Computed values

low-density non-crystalline InGaZnO4 (mass density 5.24 g/cm³), O atom (bonded to 1 In, 2 Ga and 1 Zn; 2.87 Å from the defect) at an O vacancy holding one H (charge -1; as H on metal; the missing O was bonded to 2 In and 1 Ga; nearest metals In at 1.6 Å, In at 2.0 Å, In at 2.9 Å, In at 3.5 Å and Ga at 3.5 Å) | LAK on r2SCAN geometries (remark: such values missed their lab check; a learned potential made the glass; metals trap two of the electrons, and in HSE06 such forms are almost never as stable as charge +1; the sign means little, as η is near 1) | ¹⁷O quadrupole coupling constant (C_Q): 2.58 MHz